{"compound": "Sc3CoIn", "space_group": "P63/mmc", "system": "(10-10) surface, 11.8 Å film", "method": "HSE06", "remark": "doubtful: it includes the strain energy of another functional's geometry", "E_surf [J/m²]": 1.00}
{"compound": "BaBeHP", "space_group": "#156", "system": "(11-20) face, film thickness 13.9 Å", "method": "r2SCAN", "E_surf [J/m²]": 0.57}